Simulation summary

According to a learned potential, harmonic, on a structure that the potential relaxed and DFT didn't, K2Ga3 (I4/mmm) has a lowest Γ-point optical phonon frequency from a machine-learned potential (negative if imaginary) of 45 1/cm, an ω_max(Γ) (MLIP, no LO-TO splitting) of 278 1/cm, a minimum phonon frequency over cell-doubling q-points with a machine-learned interatomic potential (negative values denote imaginary frequencies) of 19 1/cm, a largest imaginary phonon frequency from a machine-learning potential (given as negative, 0 if none) of 0 1/cm, an upper limit of the phonon spectrum predicted by an ML potential of 278 1/cm and a MLIP-predicted mean phonon wavenumber of 117 1/cm.